DFT results

When Co2AgAl(11-20) surface [P-6m2] (4.0 Å thick layer) is calculated with DFT-PBEsol, the net spin moment is 0.6 Bohr magnetons per atom.

When a sheet of TiBr2 [C2/m] (1 layer) is calculated with rVV10, the energy of cleavage is 0.3 J/m^2.

We ran PET-MAD-S 1.6 (machine-learned potential) on Li2TeF6(10-11) surface [P-31m] (9.6 Å thick layer) and found that its surface energy γ is 0.3 J/m^2.

We ran HISS on ordered Hf1.5Zr0.5CN(11-20) surface [R3m] (6.5 Å thick layer) and found that its work function Φ is 3.2 eV.

In the lab, Co (Fm-3m) shows a saturation moment per atom of 1.74 μB (fcc, saturation magnetization). When fcc cobalt metal is calculated with HISS, the net spin moment is 1.8 Bohr magnetons per atom.

When Pt5Ni [Cmmm] is calculated with optB86b-vdW, the electronic DOS in a window of about ±0.2 eV centered on the Fermi energy is 1.662 states/eV per atom, the spin polarization P close to the Fermi level is -26.96 % and the largest on-site spin moment is 0.641 μ_B.

When a two-dimensional (2D) nanosheet of NbSe2Br2 [C2/m] (number of layers: 1) is calculated with HSE06+D3 (remark: doubtful), the direction-averaged hole mass m_h (harmonic mean) is 3.054 m_0.

When the (100) surface of Hf2ZnSi [P21/m] (9.9 Å film) is calculated with hybrid DFT (HSE06), the work function Φ is 4.4 eV.

When In4HgTe3 [P2/c] is calculated with r2SCAN+D3(BJ)-ATM (remark: doubtful: it includes the strain energy of another functional's geometry), the ΔH_f is -0.3 eV atom⁻¹.

We ran DFT (r2SCAN) on a substitutional Sb impurity at the Al site (Sb_{Al}) in NiAl2O4 (nickel(II) aluminate) [I41/amd] (substituted fraction x = 1/8) and found that its electronic DOS in a window of about ±0.4 eV centered on the Fermi energy is 0.163 states/eV per atom, its spin polarization P close to the Fermi level is -86.78 %, its total magnetization of the cell is 6.039 μ_B and its largest on-site spin moment is 1.406 μ_B.

We ran hybrid DFT (HSE06) on Mo substituting for U in KUO3 [Pm-3m] (1 in 7) (remark: doubtful) and found that its calculated maximum bandgap in the neighbourhood of the Fermi energy is 1.593 eV.

We ran optB86b-vdW on LaCoIn5 [P4/mmm] and found that its electronic DOS in a window of about ±0.4 eV centered on the Fermi energy is 0.501 states/eV per atom.

When Sn substituting for Ge in Y5Ge3C [P63/mcm] (8.33% Sn) is calculated with DFT (r2SCAN), the a-axis lattice constant is 8.510 Å, the lattice parameter c is 6.523 Å, the average distance from the dopant site to its 7 nearest neighbors is 3.157 Å and the relative change in volume per atom is 1.061 %.

We ran DFT-PBEsol on BaNi2Si(10-10) surface [P63/mmc] (13.9 Å thick layer) and found that its calculated bandgap energy is 0.0 eV.

We ran DFT (r2SCAN) on a neutral vacancy on the Sr sublattice (V_{Sr}) (next to 6 Pd and 2 Si) in Sr3Pd3Si [P-1] (28-atom simulation cell) and found that its electronic DOS in a window of about ±0.4 eV centered on the Fermi energy is 0.426 states/eV per atom.

We ran r2SCAN+SOC on the (110) surface of Sr2AgZn [P4/mmm] (5.4 Å film) and found that its surface energy γ is 0.5 J/m^2.